NbW4 [R-3m] by RPBE => O adsorption energy (RPBE) -1.74 eV, RPBE adsorption energy of O relative to that of CO -0.06 eV
Sc6IrSb2 [P-62m], (10-10) surface by RPBE => O adsorption energy (RPBE) -3.593 eV
LiAg2Sn [P6_3/mmc], (11-20) face by RPBE => O adsorption energy (RPBE) -0.12 eV, DFT-RPBE CO adsorption energy -0.30 eV, RPBE adsorption energy of O relative to that of CO 0.18 eV
Pr3Au5In [Pmn2_1], slab: large by RPBE (remark: −1.80 eV and −2.22 eV on other faces) => O adsorption energy (RPBE) -1.75 eV